When monoclinic ScWN3(001) surface (P21/m, monoclinic) (d_slab = 7.5 Å) is calculated with MS2, the CBM depth below vacuum is 3.17 eV.